* K1 La1 P2 S6 (Pc): r²SCAN density 2.95 g/cm³, signed distance to the hull of all other phases (positive above) 28 meV/atom, cohesive energy (E$_{coh}$) 4.10 eV/atom
* LiInSi$_2$O$_6$ pyroxene: r²SCAN enthalpy of formation -2.66 eV/atom
* Ir3 Lu1 (Pm$\bar{3}$m): PBE G 104 GPa, E-modulus 269 GPa
* Ba1 Mn2 O4 (P2$_1$/m): r2SCAN+U+rVV10 density 5.36 g/cm³, signed distance to the hull of all other phases (positive above) 18 meV/atom
* K1 Mo2 O6 Sr1 (I$\bar{4}$m2): r2SCAN+U calculated E$_g$^dir 1.16 eV
* K5 O4 Rb3 (P$\bar{4}$3m): r²SCAN r2SCAN electronic dielectric constant 3.06
* I4 Mg1 Zr1 (P3m1): r2SCAN+rVV10 mass of iodine liberated in step 1 relative to initial sample mass 40.7 %
* K4RhO4 (I4/m): r²SCAN net magnetic moment μ 0.00 Bohr magnetons per atom
* Cl4 Cr1 Mn1 (Fdd2): r2SCAN+U+rVV10 current spin polarization P (maximized over direction) 0.0 %, max. AM spin splitting 0.00 eV, mean altermagnetic spin-splitting energy ⟨ΔE⟩ 0.000 eV, energy by which the lowest altermagnetic ordering is favored over its best non-AM competitor -1.7 meV per magnetic atom
* Cd1 Na1 Rb1 Te2 (I$\bar{4}$m2): r²SCAN r2SCAN electronic dielectric constant 5.39
* Br2 S2 V1 (C2/m): r2SCAN+rVV10 maximum local moment m$_{max}$ 1.26 μB, μ$_{0M}$ 0.10 T
* K3 Mn5 Na2 O10 (C2/m): r2SCAN+U+rVV10 net magnetic moment μ 0.00 Bohr magnetons per atom
* iron silicon sulfide (Fd$\bar{3}$m): HSE06 calculated energy gap 1.96 eV; vs measured: Fe2SiS4 (Pnma): band gap = 1.54 eV (direct)
* Cl6 Li1 Mo1 Rb2 (P$\bar{6}$m2): r2SCAN+U+rVV10 volume per atom 26.0 Å3/atom
* Fe1 Mn1 Te3 V1 (R3m): PBE volume per atom 22.4 Å3/atom
* Ge1 Te1 Zr1 (P4/nmm): optB86b-vdW net magnetic moment μ 0.00 Bohr magnetons per atom
* Cs2 S1 Xe6 (Fm$\bar{3}$m): r²SCAN density 3.18 g/cm³, signed distance to the hull of all other phases (positive above) 534 meV/atom, cohesive energy (E$_{coh}$) 0.39 eV/atom
* Ba2 Cd1 Li1 (Fm$\bar{3}$m): r²SCAN volume per atom 39.9 Å3/atom
* EuAlSiN3 (Cc): r²SCAN maximum local moment m$_{max}$ 6.75 μB, μ$_{0M}$ 1.12 T, magnetic energy difference ΔE = E$_{other}$ − E$_{FM}$ (lowest-energy other order) 4 meV per magnetic atom
* IrGaAl (F-43m): the learned potential PET-MAD, at its own relaxed structure and not DFT's volume after relaxation with a machine learning potential 17.08 Å3/atom, MLIP formation energy (MLIP-relaxed structures) -0.583 eV/atom, ΔE$_{MLIP}$ vs. competing phases (all phases MLIP-relaxed) 137 meV/atom
* La2 O5 Pd2 (P4$_2$/m): PBE enthalpy of formation -2.17 eV/atom
* Al2 Be1 S4 (I$\bar{4}$): r2SCAN+rVV10 enthalpy of formation -1.25 eV/atom
* Al2 Co1 Cu1 Ni2 (P$\bar{3}$m1): r²SCAN bulk modulus B 173 GPa
* Fe1 Sb2 Zr6 (P$\bar{6}$2m), no spin: r²SCAN density 7.35 g/cm³, cohesive energy (E$_{coh}$) 5.40 eV/atom, electronic density of states at the Fermi level N(E$_F$) 0.926 per eV per atom
* Li3AlTeO6 (C2): r²SCAN theoretical Li capacity of the first oxidation plateau 99 mAh/g, first-step Li uptake capacity 59 mAh/g
* cupric oxide (I4/mmm): r²SCAN maximum local moment m$_{max}$ 0.56 μB, μ$_{0M}$ 0.00 T, magnetic energy difference ΔE = E$_{other}$ − E$_{FM}$ (lowest-energy other order) -126 meV per magnetic atom; vs measured: CuO (C2/c): ordered moment = 0.65 μB (for Cu)
* BiOsO4 (P2/c): r²SCAN volume per atom 13.0 Å3/atom
* Ag4 Cu1 Se3 Tl1 (P2): r²SCAN net magnetic moment μ 0.00 Bohr magnetons per atom
* Cs2 F5 Tl1 (Cmcm): r²SCAN enthalpy of formation -2.55 eV/atom
* In1 Ir2 Lu1 (Fm$\bar{3}$m): r²SCAN density 16.00 g/cm³, cohesive energy (E$_{coh}$) 5.90 eV/atom, electronic density of states at the Fermi level N(E$_F$) 0.13 per eV per atom
* F1 K1 O2 Tc1 (P4/mmm): r2SCAN+rVV10 enthalpy of formation -2.05 eV/atom
* Li2AgLuCl6 (C2): r²SCAN volume per atom 22.7 Å3/atom